Computed values

| compound | space group | case | functional | remark | result |
|---|---|---|---|---|---|
| ZrTi3N4 | Pmmm, orthorhombic | - | r2SCAN | - | electron-phonon coupling constant λ 0.847; electrons' mean free path at 300 K 3.215 nm |
| MgPb2SnS4 | C2/m, monoclinic | under 3 GPa pressure | r2SCAN | - | calculated band gap 0.45 eV |
| In4P2AsSb | P3m1 | -1% biaxial strain in the (0001) plane | vdW-DF2 | without LO-TO splitting | highest zone-center phonon frequency 272 cm-1 |
| HfSn2 | I4/mmm, tetragonal | cell parameters taken from NbSn2 | BEEF-vdW | - | density of states within about 0.2 eV of the Fermi level 0.819 states/eV per atom; mean Fermi velocity 5.200 10⁵ m/s; Drude plasma energy (mean over directions) 6.037 eV; Drude plasma energy (in the basal plane) 6.087 eV; Drude plasma energy (along c) 5.938 eV; resistivity times mean free path, ρλ (mean over directions) 9.033 10⁻¹⁶ Ω m² |